First-principles data

Sn2Ge2SSe3 in R-3m, biaxial ε∥ = +0.8%, (0001) plane
functional: LDA
volume: 23 Å³ per atom

NaYAsBr in R3m, +1% biaxial strain in the (0001) plane
functional: WC
calculated band gap: 2.0 eV

WPtS4 in P-6m2, +1% biaxial strain in the (0001) plane
functional: PBE+D3(BJ)
lattice constant a: 3.278 Å
lattice constant c: 11.79 Å
density: 7.675 g/cm³
mean distance to the nearest neighbour: 2.425 Å
shortest distance from W to its first shell of neighbours: 2.436 Å
longest distance from W to its first shell of neighbours: 2.436 Å

thortveitite-type cadmium pyrovanadate
functional: r2SCAN
net moment: 0.0 μB per atom